| Crystal | Space group | System | Theory | Result |
|---|---|---|---|---|
| rock-salt tin(II) telluride(001) surface | Fm-3m | 9.4 Å film | PBEsol | IP 4.12 eV |
| orthorhombic PtPdGeSi | Pmn21 | - | PBEsol | mean density of states in a window of roughly ±0.2 eV centred on EF 0.252 states/eV per atom |
| trigonal In2CO(11-20) surface | P3m1 | 3.7 Å film | PBE | electron affinity χ 4.79 eV |
| monoclinic Hf3Zr3N4O6 | Cm | vanadium substituting for Hf (site 3 of 3), 16.7% V | r2SCAN | net spin magnetization integrated over the cell 1 μ_B; largest single-site spin moment (m_max) 0.843 μ_B |